Simulation summary

| crystal | symmetry | system | theory | result |
|---|---|---|---|---|
| Ag4Au7Pd | P-1 | - | OFR2 | density of states N(E) averaged over approximately EF ± 0.4 eV 0.279 states/eV per atom |
| WPt12 | Im-3 | - | EAM (force field) | average volume per atom 16.2 A^3/atom |
| Ti6BP2 | P-62m | - | HSE06 | theoretical bandgap energy 0.00 eV |
| CoS2Cl2 | C2/m | (001) slab, 7.0 Å thin film | PBEsol+DMFT | theoretical bandgap energy 0.00 eV |
| Ca5Ba4 | I4/mmm | Y(Ba), 1-in-12 replacement | HSE06 | substitutional energy 0.80 eV |
| IrWNb6 | Amm2 | W(Ir)[0], 32 atoms/cell | HSE06 | density of states N(E) averaged over approximately EF ± 0.4 eV 0.685 states/eV per atom |
| LaCs3I6 | P4_2/m | Cl(I) (5-fold site), 1-in-24 replacement | PBEsol | theoretical max. energy gap near EF 3.315 eV; theoretical highest occupied to lowest unoccupied eigenvalue gap 3.315 eV |
| CuNi3Pt2 | P4/mmm | - | r2SCAN | density of states N(E) averaged over approximately EF ± 0.4 eV 1.043 states/eV per atom; spin polarisation near the Fermi level -58.24 %; largest on-site spin moment 0.949 μB |
| CsBC4N4 | C2/c | neutral C vacancy, 40-atom cell | PBEsol | M_tot per cell 2 μB; largest on-site spin moment 1.136 μB |
| Cu2P | - | slab cut parallel to the (111) plane, around 12 angstroms thick, outermost copper swapped out for gold | HSE06 | theoretical bandgap energy 0.00 eV |
| TaTiSb | I4/mmm | (100) slab, 8.0 Å thin film | r2SCAN+SOC | work function φ 4.29 eV |
| strontium zirconate (SrZrO3) | C2/c | (001) slab, 5.5 Å thin film | HSE06 | EA 2.14 eV |